Simulation summary

formula	space group	system	method	remark	result	experimental value
AuF2	Cmce, #64	-1% axial strain in the [001] direction	r²SCAN+D3(BJ)	-	DOS near EF (about ±0.2 eV) 0.452 states/eV per atom; energy difference ΔE with respect to the unstrained lattice 0.102 meV per atom; longitudinal stress in uniaxial tension (+) or compression (−) -0.201 GPa	-
Sc3Au	Pm-3n	-	WC	-	DOS near EF (about ±0.2 eV) 1.539 states/eV per atom	-
CaRuIrAs2	I-4m2, #119	-	r²SCAN+SOC	-	DOS near EF (about ±0.2 eV) 0.357 states/eV per atom	-
Sc6Sn2C	P-3m1	-	r²SCAN+rVV10	-	DOS near EF (about ±0.2 eV) 1.197 states/eV per atom	-
Zr2N2Te	P63/mmc, #194	at 5 GPa	AM05	-	DOS near EF (about ±0.2 eV) 0.108 states/eV per atom	-
Mo2Al2C	P63/mmc, #194	-	PBEsol	-	DOS near EF (about ±0.2 eV) 0.369 states/eV per atom; arithmetic mean of the Voigt and Reuss shear moduli 60.06 GPa; polycrystalline Young's modulus (Hill) 159.4 GPa; C11 248.9 GPa; C12 50.83 GPa; C13 119.3 GPa	-
ScTiRe4	F-43m, #216	-	optB88-vdW	-	DOS near EF (about ±0.2 eV) 1.041 states/eV per atom	-
ZrNb2W3	P4/mmm	on the lattice of MoNb2W3	PBEsol	-	DOS near EF (about ±0.2 eV) 0.895 states/eV per atom	-
Ir2CoGa	P4/mmm, #123	-	PBEsol	not the ground state	DOS near EF (about ±0.2 eV) 1.305 states/eV per atom; Fermi-surface average of vF 2.349 10⁵ m/s; spin polarization near EF -38.51 %; C11 436.1 GPa; C12 107.0 GPa; C13 216.6 GPa	-
BaSrPdAg	Amm2	+1% biaxial strain in the (001) plane	vdW-DF-cx	-	DOS near EF (about ±0.2 eV) 0.507 states/eV per atom; Fermi-surface average of vF 5.023 10⁵ m/s; energy difference ΔE with respect to the unstrained lattice 1.135 meV per atom; average in-plane normal stress (+ tensile, − compressive) 0.623 GPa	-
BaLuCu2Ge2	P-3m1, #164	-	PBEsol	-	DOS near EF (about ±0.2 eV) 0.420 states/eV per atom; arithmetic mean of the Voigt and Reuss shear moduli 44.50 GPa; polycrystalline Young's modulus (Hill) 110.5 GPa; C11 157.6 GPa; C12 36.47 GPa; C13 39.89 GPa	-
Y2ZnSb4	P-4m2, #115	-	PBEsol	-	DOS near EF (about ±0.2 eV) 0.337 states/eV per atom; arithmetic mean of the Voigt and Reuss shear moduli 36.59 GPa; polycrystalline Young's modulus (Hill) 92.88 GPa; C11 123.5 GPa; C12 58.91 GPa; C13 47.48 GPa	-
Hf3TiIr4	Imm2, #44	(100) in-plane biaxial strain of -1.5%	SCAN	-	DOS near EF (about ±0.2 eV) 0.618 states/eV per atom	-
BaScPd2Ga2	P-3m1, #164	in the BaYPd2Ga2 lattice	SCAN+rVV10	-	DOS near EF (about ±0.2 eV) 0.758 states/eV per atom	-
Ti2RhSi2	P4/mbm, #127	-	HSE06	-	DOS near EF (about ±0.2 eV) 0.308 states/eV per atom	-
RhPdZnAl	P4mm, #99	at 6 GPa	LDA	-	DOS near EF (about ±0.2 eV) 0.305 states/eV per atom; Fermi-surface average of vF 5.936 10⁵ m/s	-
WAs2	C2/m, #12	+3% uniaxial deformation along [010], cell otherwise fixed	HSE06	-	DOS near EF (about ±0.2 eV) 0.257 states/eV per atom; energy difference ΔE with respect to the unstrained lattice 11.50 meV per atom; longitudinal stress in uniaxial tension (+) or compression (−) 6.910 GPa	-
ScZnCoGa	F-43m	-	HSE06	-	DOS near EF (about ±0.2 eV) 0.566 states/eV per atom; Fermi-surface average of vF 4.488 10⁵ m/s; arithmetic mean of the Voigt and Reuss shear moduli 25.06 GPa; polycrystalline Young's modulus (Hill) 70.38 GPa; C11 129.9 GPa; C12 119.0 GPa	-
rock-salt TiN	-	+3.6% [001]/[110] shear strain	rSCAN	-	DOS near EF (about ±0.2 eV) 0.405 states/eV per atom; Fermi-surface average of vF 7.248 10⁵ m/s; isotropically averaged Drude plasma energy 7.867 eV; direction-averaged ρλ 5.990 10⁻¹⁶ Ω m²; energy difference ΔE with respect to the unstrained lattice 6.760 meV per atom; shearing stress 6.350 GPa	unstrained TiN (Fm-3m): plasma energy 7 eV
ZrNi2Si2	I4/mmm, #139	(110) in-plane biaxial strain of -1.5%	PBEsol	-	DOS near EF (about ±0.2 eV) 0.571 states/eV per atom; energy difference ΔE with respect to the unstrained lattice 6.398 meV per atom; average in-plane normal stress (+ tensile, − compressive) -5.200 GPa	-
ZnSe	P63/mmc, #194	-	r²SCAN	-	DOS near EF (about ±0.2 eV) 0.073 states/eV per atom	-
Sr2AgZn	Amm2, #38	-	r²SCAN	-	DOS near EF (about ±0.2 eV) 0.663 states/eV per atom; Fermi-surface average of vF 4.429 10⁵ m/s; isotropically averaged Drude plasma energy 3.900 eV; direction-averaged ρλ 19.70 10⁻¹⁶ Ω m²	-
ScTe	P63/mmc, #194	at 1.5 GPa	r²SCAN	-	DOS near EF (about ±0.2 eV) 0.572 states/eV per atom	-
AgLaSn	I4/mmm, #139	-	HSE06	doubtful: the average over energy may be far from the value at the Fermi level itself, and can even change the other way	DOS near EF (about ±0.2 eV) 0.838 states/eV per atom	-